Within HSE06 on r2SCAN geometries, the recoil ejection of Cl from the surface of Cl-modified (100) Si (2×1 reconstruction, starting termination of one H per dimer atom, 0.8 Cl-for-H substitutions per nm²) (momentum imparted along the outward normal to the topmost atom, Cl, held to the surface by 1 Cl-Si bond, 1.18 nm² surface cell at 0 K) (remark: the same calculation in r2SCAN missed its lab check on differences between elements' cohesive energies) is found to have a rigid dissociation energy for loss of neutral Cl (no atoms relaxed) of 4.16 eV.
Within r²SCAN, a stack of HfO2/nitrided SiO2 on Si(001) (interface 4, the lower (001) face of Si against SiO2) (remark: one small model of the interface; the same calculation in HSE06 missed its lab check) is found to have a ΔE_v (Si VBM − a-SiO2 VBM) of 3.35 eV and a conduction band offset (CBO) of amorphous SiO2 relative to Si, positive if the amorphous SiO2 CBM is higher of 2.25 eV.
A Ga atom (bonded to 5 O; 3.67 Å from the defect) at interstitial H (charge -1; as H on metal; nearest metals Zn at 1.8 Å, In at 2.0 Å, In at 2.1 Å, Zn at 3.2 Å and In at 3.3 Å) in amorphous oxide with a metal composition of In:Ga:Zn = 10:1:1 was studied in LAK on r2SCAN geometries (remark: such values missed their lab check; a learned potential made the glass; usually not the lowest form at this charge), where its gallium-71 quadrupolar coupling C_Q equals 6.8 MHz.
A germanium dopant on a silicon site (GeSi) in beta-silicon nitride (charge -1, spin 1/2, about Cs symmetry, nucleus: N with 3 Si at 1.74 Å, 3.0 Å from the atom with the most spin) was studied in HSE06 (remark: this charge is never the stable one), where its a_iso(¹⁴N) equals 4.25 MHz, its b(¹⁴N) in A∥ = a + 2b equals 0.88 MHz, its quadrupolar coupling constant C_Q for nitrogen-14 equals -2.32 MHz, its η_EFG equals 0.10, its ∫(ρ↑ − ρ↓) dV over the atom's Voronoi cell equals 0.036 electrons and its l = 0 projected spin population in the atom's PAW sphere equals 0.001 electrons.